Simulation summary

GGA-PBEsol predicts that Mg2NiS2O2 (space group Cmmm) (remark: doubtful: the cell and its end members may not have kept one structure) has a ΔH_mix relative to Mg2NiO4 (Cmmm) and Mg2NiS4 (Cmmm) of 160.1 meV/atom.

DFT-LDA gives Mg2NiSO3 (space group Amm2) (remark: doubtful: the cell and its end members may not have kept one structure) a ΔH_mix relative to Mg2NiO4 (Cmmm) and Mg2NiS4 (Cmmm) of -46.91 meV/atom.